{"formula": "ordered Pt3Si0.5Ge1.5", "sg": "#12", "xc": "r2SCAN+SOC", "near-Fermi-level density of states (DOS, window half-width ≈ 0.2 eV) [states/eV per atom]": 0.369}
{"formula": "Y2RuNiZn", "sg": "#44", "case": "(001) plane strained biaxially by +2%, remaining dimensions unchanged", "xc": "DFT-PBEsol", "near-Fermi-level density of states (DOS, window half-width ≈ 0.2 eV) [states/eV per atom]": 0.694, "ΔE vs. the undeformed cell [meV per atom]": 10.56, "average in-plane normal stress (+ tensile, − compressive) [GPa]": 4.290}
{"formula": "Ti2Au", "sg": "#139", "xc": "vdW-DF-cx", "near-Fermi-level density of states (DOS, window half-width ≈ 0.2 eV) [states/eV per atom]": 0.450, "avg. Fermi velocity vF [10⁵ m/s]": 4.076, "isotropically averaged Drude plasma energy [eV]": 3.714, "in-plane Drude plasma frequency [eV]": 3.690, "free-carrier plasma energy in the c direction [eV]": 3.763, "ρ × λ (directional average) [10⁻¹⁶ Ω m²]": 17.60}
{"formula": "LaCo2B2", "sg": "#139", "xc": "MS2", "near-Fermi-level density of states (DOS, window half-width ≈ 0.2 eV) [states/eV per atom]": 0.421}
{"formula": "Ti3C", "sg": "#71", "xc": "MS1", "near-Fermi-level density of states (DOS, window half-width ≈ 0.2 eV) [states/eV per atom]": 0.894, "avg. Fermi velocity vF [10⁵ m/s]": 2.479}
{"formula": "BaAg2Si2", "sg": "I4/mmm", "case": "on the lattice of BaAg2Ge2", "xc": "DFT-PBEsol", "near-Fermi-level density of states (DOS, window half-width ≈ 0.2 eV) [states/eV per atom]": 0.373}
{"formula": "purple plague (AuAl2)", "case": "(001) plane strained biaxially by +2.4%, remaining dimensions unchanged", "xc": "r2SCAN-L", "near-Fermi-level density of states (DOS, window half-width ≈ 0.2 eV) [states/eV per atom]": 0.317, "avg. Fermi velocity vF [10⁵ m/s]": 10.63, "ΔE vs. the undeformed cell [meV per atom]": 13.75, "average in-plane normal stress (+ tensile, − compressive) [GPa]": 4.946}
{"formula": "delta′-NbN", "sg": "#194", "case": "under uniaxial strain of -0.75% in the [1-100] direction", "xc": "DFT-r2SCAN", "near-Fermi-level density of states (DOS, window half-width ≈ 0.2 eV) [states/eV per atom]": 0.181, "avg. Fermi velocity vF [10⁵ m/s]": 4.464, "ΔE vs. the undeformed cell [meV per atom]": 0.990, "longitudinal stress in uniaxial tension (+) or compression (−) [GPa]": -3.938}
{"formula": "MgPb2ZnSe4", "sg": "#111", "case": "at the lattice parameters of MgCd2ZnSe4", "xc": "DFT-PBEsol", "near-Fermi-level density of states (DOS, window half-width ≈ 0.2 eV) [states/eV per atom]": 0.036}
{"formula": "Hf2AgCu", "sg": "#99", "xc": "DFT-HSE06", "near-Fermi-level density of states (DOS, window half-width ≈ 0.2 eV) [states/eV per atom]": 0.459, "avg. Fermi velocity vF [10⁵ m/s]": 5.148, "Hill shear modulus [GPa]": 56.93, "E_Hill [GPa]": 147.9, "single-crystal elastic constant C11 [GPa]": 179.7, "single-crystal elastic constant C12 [GPa]": 87.73}
{"formula": "Hf3Si2", "sg": "#127", "case": "(001) plane strained biaxially by +1%, remaining dimensions unchanged", "xc": "DFT-r2SCAN", "near-Fermi-level density of states (DOS, window half-width ≈ 0.2 eV) [states/eV per atom]": 0.645, "ΔE vs. the undeformed cell [meV per atom]": 4.201, "average in-plane normal stress (+ tensile, − compressive) [GPa]": 3.588}
{"formula": "MnFe2Ni3", "sg": "#123", "xc": "DFT (LDA)", "near-Fermi-level density of states (DOS, window half-width ≈ 0.2 eV) [states/eV per atom]": 1.106, "spin polarization ratio near the Fermi energy [%]": -53.38, "largest single-site spin moment (m_max) [Bohr magnetons]": 3.219}
{"formula": "Al2ZrN2", "sg": "#166", "xc": "optB88-vdW", "near-Fermi-level density of states (DOS, window half-width ≈ 0.2 eV) [states/eV per atom]": 0.243}
{"formula": "AuAgCu", "sg": "#44", "xc": "SOGGA", "near-Fermi-level density of states (DOS, window half-width ≈ 0.2 eV) [states/eV per atom]": 0.264, "avg. Fermi velocity vF [10⁵ m/s]": 10.92}
{"formula": "Ca2Rh3Zn", "sg": "R-3m", "xc": "DFT-r2SCAN", "near-Fermi-level density of states (DOS, window half-width ≈ 0.2 eV) [states/eV per atom]": 0.750, "isotropically averaged Drude plasma energy [eV]": 3.376, "in-plane Drude plasma frequency [eV]": 3.846, "free-carrier plasma energy in the c direction [eV]": 2.146, "ρ × λ (directional average) [10⁻¹⁶ Ω m²]": 18.59, "resistivity–mean free path product in the basal plane [10⁻¹⁶ Ω m²]": 14.67}
{"formula": "Hf4RhZn", "sg": "#123", "xc": "DFT-HSE06", "near-Fermi-level density of states (DOS, window half-width ≈ 0.2 eV) [states/eV per atom]": 0.453, "Hill shear modulus [GPa]": 63.94, "E_Hill [GPa]": 164.8, "single-crystal elastic constant C11 [GPa]": 213.2, "single-crystal elastic constant C12 [GPa]": 93.06, "single-crystal elastic constant C13 [GPa]": 99.70}
{"formula": "Ag3Bi", "sg": "#59", "case": "at the lattice parameters of Ag3Sb", "xc": "r2SCAN-L", "near-Fermi-level density of states (DOS, window half-width ≈ 0.2 eV) [states/eV per atom]": 0.280}
{"formula": "Y2AlSi2", "sg": "#71", "xc": "DFT-PBEsol", "near-Fermi-level density of states (DOS, window half-width ≈ 0.2 eV) [states/eV per atom]": 0.486}
{"formula": "LaWF6", "sg": "Fm-3m", "xc": "DFT-PBEsol", "near-Fermi-level density of states (DOS, window half-width ≈ 0.2 eV) [states/eV per atom]": 1.697, "Hill shear modulus [GPa]": 20.25, "E_Hill [GPa]": 56.02, "single-crystal elastic constant C11 [GPa]": 204.2, "single-crystal elastic constant C12 [GPa]": 17.51, "single-crystal elastic constant C44 [GPa]": 1.41}
{"formula": "Ti2NbGe2Si4", "sg": "#21", "xc": "DFT-PBEsol", "near-Fermi-level density of states (DOS, window half-width ≈ 0.2 eV) [states/eV per atom]": 0.313, "Hill shear modulus [GPa]": 129.5, "E_Hill [GPa]": 304.5, "ν (Hill average)": 0.175, "longitudinal wave velocity of the polycrystalline aggregate [km/s]": 7.623, "polycrystalline transverse sound velocity [km/s]": 4.782}
{"formula": "Ta2Si", "sg": "I4/mcm", "case": "+2.4% biaxial strain in the (110) plane, other dimensions held", "xc": "DFT-PBEsol", "near-Fermi-level density of states (DOS, window half-width ≈ 0.2 eV) [states/eV per atom]": 0.573, "ΔE vs. the undeformed cell [meV per atom]": 28.36, "average in-plane normal stress (+ tensile, − compressive) [GPa]": 11.25}
{"formula": "NbMo2Se2Te4", "sg": "#156", "case": "under biaxial strain of -3% in the (0001) plane", "xc": "rVV10", "near-Fermi-level density of states (DOS, window half-width ≈ 0.2 eV) [states/eV per atom]": 0.558, "ΔE vs. the undeformed cell [meV per atom]": 20.98, "average in-plane normal stress (+ tensile, − compressive) [GPa]": -4.670}
{"formula": "Ba2IrZnO6", "sg": "Fm-3m", "xc": "DFT (LDA)", "remark": "not the ground state", "near-Fermi-level density of states (DOS, window half-width ≈ 0.2 eV) [states/eV per atom]": 0.678, "spin polarization ratio near the Fermi energy [%]": 18.08, "largest single-site spin moment (m_max) [Bohr magnetons]": 0.761}
{"formula": "In4N3Sb", "sg": "#6", "xc": "DFT-HSE06", "near-Fermi-level density of states (DOS, window half-width ≈ 0.2 eV) [states/eV per atom]": 0.095}